{"formula": "Au4In3Sb", "sg": "Pmm2", "xc": "LDA", "DOS near EF (about ±0.4 eV) [states/eV per atom]": 0.358}
{"formula": "δ-Pd2Al3", "sg": "P-3m1, No. 164", "case": "substitutional Ag impurity at the Pd site, 1 out of 18", "xc": "r²SCAN", "DOS near EF (about ±0.4 eV) [states/eV per atom]": 0.219}
{"formula": "Rb3PtO4 (rubidium platinum oxide)", "sg": "I4/mmm, No. 139", "case": "neutral missing Rb atom (8-fold site), periodic cell with 32 atoms", "xc": "EV93", "DOS near EF (about ±0.4 eV) [states/eV per atom]": 0.991}
{"formula": "Fe3Pd13", "sg": "Amm2", "xc": "HSE", "DOS near EF (about ±0.4 eV) [states/eV per atom]": 0.421, "spin polarization P close to the Fermi level [%]": -51.91, "highest spin moment of any atom [Bohr magnetons]": 3.825}
{"formula": "Mn-Pd-Au-Ni compound MnPdAu4Ni6", "sg": "Pmm2, No. 25", "xc": "r²SCAN", "DOS near EF (about ±0.4 eV) [states/eV per atom]": 0.944, "spin polarization P close to the Fermi level [%]": -59.02, "highest spin moment of any atom [Bohr magnetons]": 3.741}
{"formula": "La3Y5S8 (lanthanum yttrium sulfide)", "sg": "R-3m, No. 166", "case": "neutral missing S atom (next to 2 La and 4 Y), periodic cell with 32 atoms", "xc": "HSEsol", "DOS near EF (about ±0.4 eV) [states/eV per atom]": 0.400}
{"formula": "Nb4Cr4CN3", "sg": "Amm2, No. 38", "case": "neutral O interstitial, periodic cell with 24 atoms", "xc": "MS-PBEl", "DOS near EF (about ±0.4 eV) [states/eV per atom]": 0.346}
{"formula": "Ag3Pd3InSb (silver palladium indium antimonide)", "sg": "Imm2, No. 44", "xc": "optB86b-vdW", "DOS near EF (about ±0.4 eV) [states/eV per atom]": 0.392}
{"formula": "Sc3SnN2", "sg": "P63/mmc", "case": "neutral Sn interstitial, 36-atom cell", "xc": "LDA", "DOS near EF (about ±0.4 eV) [states/eV per atom]": 0.283}
{"formula": "CaCu3O4", "sg": "Cmmm", "case": "Sc substituting for Ca, 1 in 4", "xc": "r²SCAN", "DOS near EF (about ±0.4 eV) [states/eV per atom]": 0.156, "spin polarization P close to the Fermi level [%]": -26.55, "total spin magnetic moment of the cell [Bohr magnetons]": 3.749, "highest spin moment of any atom [Bohr magnetons]": 0.507}
{"formula": "yuanjiangite (AuSn)", "xc": "r2SCAN+SOC", "DOS near EF (about ±0.4 eV) [states/eV per atom]": 0.335}
{"formula": "TbMn2Si2 (terbium manganese silicide)", "sg": "I4/mmm, No. 139", "xc": "vdW-DF2", "remark": "not the ground state", "DOS near EF (about ±0.4 eV) [states/eV per atom]": 1.318, "spin polarization P close to the Fermi level [%]": -50.79, "highest spin moment of any atom [Bohr magnetons]": 5.708, "observed": "ordered moment 9 μB (for Tb)"}
{"formula": "Y-Ni-In compound Y3NiIn5", "sg": "P31m, No. 157", "case": "neutral missing Y atom, periodic cell with 27 atoms", "xc": "r²SCAN", "DOS near EF (about ±0.4 eV) [states/eV per atom]": 0.429}
{"formula": "Sc4C2F3", "case": "B substituting for C in a sheet, 1 in 8", "xc": "r²SCAN", "DOS near EF (about ±0.4 eV) [states/eV per atom]": 0.265}
{"formula": "Ni-Cu-Al compound NiCu2Al", "sg": "P4/mmm, No. 123", "xc": "HSE", "DOS near EF (about ±0.4 eV) [states/eV per atom]": 0.333}
{"formula": "L12 Pt3In", "sg": "Pm-3m", "case": "Ti substituting for In, 1 in 8", "xc": "GGA-PBEsol", "DOS near EF (about ±0.4 eV) [states/eV per atom]": 0.635}
{"formula": "Hf5Nb3CN7", "sg": "Pm, No. 6", "xc": "LDA", "DOS near EF (about ±0.4 eV) [states/eV per atom]": 0.372}
{"formula": "MgRh2PdB (magnesium rhodium palladium boride)", "sg": "P4/mmm, No. 123", "case": "neutral missing B atom, periodic cell with 30 atoms", "xc": "HSE", "DOS near EF (about ±0.4 eV) [states/eV per atom]": 0.681}
{"formula": "SrHfSb2 (strontium hafnium antimonide)", "sg": "R-3m, No. 166", "xc": "SCAN+rVV10", "DOS near EF (about ±0.4 eV) [states/eV per atom]": 0.214}
{"formula": "ScPdSn", "sg": "P-62c", "case": "neutral Sn vacancy, 36-atom cell", "xc": "r²SCAN", "DOS near EF (about ±0.4 eV) [states/eV per atom]": 0.462}
{"formula": "D022 TiAl3", "sg": "I4/mmm", "case": "Sb substituting for Al (site 1 of 2), 1 in 27", "xc": "AM05", "DOS near EF (about ±0.4 eV) [states/eV per atom]": 0.399}
{"formula": "Cu2ZnAlTe4 (copper zinc aluminum telluride)", "sg": "Fmm2, No. 42", "xc": "r²SCAN", "DOS near EF (about ±0.4 eV) [states/eV per atom]": 0.445}
{"formula": "ZnGa5O8 (zinc gallium oxide)", "sg": "I-4m2, No. 119", "case": "neutral missing Ga atom (4-fold site), periodic cell with 28 atoms", "xc": "r²SCAN", "DOS near EF (about ±0.4 eV) [states/eV per atom]": 0.302}
{"formula": "Ti-Ta-Ru-Al compound Ti2TaRuAl4", "sg": "Pmm2, No. 25", "case": "substitutional vanadium impurity at the Ta site, 1 out of 4", "xc": "r2SCAN+SOC", "DOS near EF (about ±0.4 eV) [states/eV per atom]": 0.640}